Calculated properties

Within RPBE, rutile (TiO2) (remark: doubtful: it includes the strain energy of another functional's geometry) is found to have a formation energy of -2.85 eV per atom. When TiO2 (P42/mnm) is measured, the formation enthalpy is -945 kJ/mol (rutile, 298 K). Within DFT-PBE, the (11-20) surface plane of Sn2ZrCu2Ca [R3m] (4.5 Å thin film) is found to have a surface energy of 1.08 J/m². Within PET-OMAD-S (machine-learned potential), a neutral W-on-Ti antisite (site 1 of 2) in Ti2TaWN2 [P4mm] (24-atom cell, from the pure elements) is found to have a formation energy of 0.29 eV. Within PW91, the (100) surface plane of ordered Sn0.5Si0.5O2 [P-421m] (9.1 Å thin film) is found to have an ionization potential of 7.46 eV. Within LDA (VWN), Mg3ZnS3O [Amm2] (remark: doubtful: it includes the strain energy of another functional's geometry) is found to have an energy of mixing from Mg3ZnO4 and Mg3ZnS4 in the Cmmm structure of 48.22 meV/atom. Within DFT-PBEsol, a Rb_Cs center (12-fold site) in CsSi [I41/acd] (1 in every 16 substituted) is found to have a lattice constant a of 11.17 Å, a lattice constant c of 18.20 Å, a mean distance from the doped site to its 12 nearest neighbours of 3.784 Å and a change in volume per atom of -0.528 %. Lu2Pd2In [P4/mbm] was studied in DFT-PBE, where its volume equals 21.4 Å³ per atom. An In_Ga⁰ center in ordered In0.5Ga0.5AlO3 [R3] (supercell size: 40 atoms, reference: pure elements) was studied in DFT (LDA) (remark: doubtful: it includes the strain energy of another functional's geometry), where its formation energy equals 0.97 eV.